Simulation summary

A complex of a Ga atom occupying an Al lattice site and a vacant Al site in wurtzite aluminum nitride in P6₃mc (charge -2, spin 1/2, about Cs symmetry, nucleus: N with 4 Al at 1.89 to 1.90 Å, 2.89 Å from the atom with the most spin, mean of 2 alike) was studied in r²SCAN on HSE06 geometries (remark: in a test radical the isotropic part was over 25% off the all-electron value), where its isotropic ¹⁴N hyperfine coupling a equals 4.49 MHz and its axial ¹⁴N hyperfine coupling b (A∥ = a + 2b) equals 2.20 MHz.

Within HSE06, a vanadium atom occupying a Si lattice site in β-silicon nitride (charge -2, spin 3/2, about Cs symmetry, nucleus: N with 2 Si at 1.63 to 1.65 Å and 1 V at 1.98 Å, 1.98 Å from the atom with the most spin, mean of 2 alike) is found to have an isotropic ¹⁴N hyperfine coupling a of -3.21 MHz, an axial ¹⁴N hyperfine coupling b (A∥ = a + 2b) of 0.29 MHz, a quadrupole coupling eQVzz/h of ¹⁴N of 1.33 MHz, a field-gradient asymmetry η of 0.24, a net spin on the atom (in its Voronoi cell) of 0.053 electrons and a net s spin on the atom (in its PAW sphere) of -0.003 electrons.

Within r²SCAN on HSE06 geometries, a complex of a Be atom occupying a B lattice site and a vacant N site in h-boron nitride (at the measured lattice, charge -1, spin 1/2, about C2v symmetry, nucleus: N with 3 B at 1.46 to 1.52 Å, 1.52 Å from the atom with the most spin, mean of 2 alike) (remark: in a test radical the isotropic part was over 25% off the all-electron value) is found to have an isotropic ¹⁴N hyperfine coupling a of -1.49 MHz and an axial ¹⁴N hyperfine coupling b (A∥ = a + 2b) of 0.51 MHz.

Pt at an interstitial site in wurtzite gallium nitride (charge +1, spin 1/2, about C1 symmetry, nucleus: N with 3 Ga at 1.90 to 2.05 Å and 1 Pt at 1.97 Å, 1.97 Å from the atom with the most spin) was studied in r²SCAN on HSE06 geometries (remark: in a test radical the isotropic part was over 25% off the all-electron value), where its isotropic ¹⁴N hyperfine coupling a equals 16.5 MHz and its axial ¹⁴N hyperfine coupling b (A∥ = a + 2b) equals 12.4 MHz.